PBEsol+U+V predicts that MnCuF4 (I4/mcm, no. 140) (element: Mn) has a mean U by linear response of 5.98 eV, a mean V to the ligands by linear response of 0.88 eV and a d share of the valence-band top by PBEsol+U+V of 46 %.
PBEsol+U+V gives Fe3CrO6 (R-3) (element: Fe) a mean U by linear response of 6.13 eV, a mean V to the ligands by linear response of 1.04 eV and a d share of the valence-band top by PBEsol+U+V of 17 %.
PBEsol+U+V gives MnLi3PS (P4/nmm, no. 129) (element: Mn) a mean U by linear response of 5.65 eV, a mean V to the ligands by linear response of 0.35 eV and a d share of the valence-band top by PBEsol+U+V of 23 %.
PBEsol+U+V gives CuSrO2 (P42/mmc, no. 131) (element: Cu) a mean U by linear response of 10.25 eV, a mean V to the ligands by linear response of 1.36 eV and a d share of the valence-band top by PBEsol+U+V of 6 %.
PBEsol+U+V predicts that β-MnS (F-43m) (element: Mn) has a mean U by linear response of 6.08 eV, a mean V to the ligands by linear response of 0.39 eV and a d share of the valence-band top by PBEsol+U+V of 19 %.
PBEsol+U+V gives Li7VF9 (Cm) (element: V) a mean U by linear response of 5.79 eV, a mean V to the ligands by linear response of 1.28 eV and a d share of the valence-band top by PBEsol+U+V of 82 %.
PBEsol+U+V gives NiCuNaF6 (Pc, no. 7) (element: Ni) a mean U by linear response of 9.56 eV, a mean V to the ligands by linear response of 1.46 eV and a d share of the valence-band top by PBEsol+U+V of 7 %.
PBEsol+U+V predicts that Ni2P2O7 (P-31m) (element: Ni) has a mean U by linear response of 8.17 eV, a mean V to the ligands by linear response of 0.96 eV and a d share of the valence-band top by PBEsol+U+V of 8 %.
PBEsol+U+V predicts that ilmenite cobalt titanate (element: Co) has a mean U by linear response of 7.73 eV, a mean V to the ligands by linear response of 0.93 eV and a d share of the valence-band top by PBEsol+U+V of 16 %.
PBEsol+U+V predicts that Mn2GeO4 (I-42d) (element: Mn) has a mean U by linear response of 6.72 eV, a mean V to the ligands by linear response of 1.15 eV and a d share of the valence-band top by PBEsol+U+V of 22 %.
PBEsol+U+V predicts that α-ferrous sulfate (Cmcm, no. 63) (element: Fe) has a mean U by linear response of 7.83 eV, a mean V to the ligands by linear response of 1.14 eV and a d share of the valence-band top by PBEsol+U+V of 5 %.
PBEsol+U+V predicts that VCrO3 (R32, no. 155) (element: V) has a mean U by linear response of 6.02 eV, a mean V to the ligands by linear response of 1.09 eV and a d share of the valence-band top by PBEsol+U+V of 48 %.
PBEsol+U+V gives MnCrO4H2 (P21/c, no. 14) (element: Mn) a mean U by linear response of 7.30 eV, a mean V to the ligands by linear response of 0.94 eV and a d share of the valence-band top by PBEsol+U+V of 25 %.
PBEsol+U+V predicts that Mg3NiO4 (Pm-3m) (element: Ni) has a mean U by linear response of 7.54 eV, a mean V to the ligands by linear response of 0.82 eV and a d share of the valence-band top by PBEsol+U+V of 7 %.
PBEsol+U+V gives Mn3Sb2S6 (C2, no. 5) (element: Mn) a mean U by linear response of 6.28 eV, a mean V to the ligands by linear response of 0.51 eV and a d share of the valence-band top by PBEsol+U+V of 3 %.
PBEsol+U+V predicts that MnCo3O4 (Pmn21, no. 31) (element: Co) has a mean U by linear response of 7.14 eV, a mean V to the ligands by linear response of 1.01 eV and a d share of the valence-band top by PBEsol+U+V of 33 %.